DFT results

With MS2, we obtain for ordered Al0.25Ga0.75N (space group P-43m) an electron effective mass of 0.20 m_e.

With GGA-PBE, we obtain for ordered In0.5Sc0.5N (space group P-4m2) (lattice parameters set to InGaN2 values) an electron effective mass of 0.30 m_e.